Calculated properties

Sc3Zn4Si2(10-10) slab (space group P-62m), slab thickness = 16.7 Å; HISS; calculated band-gap energy: 0.00 eV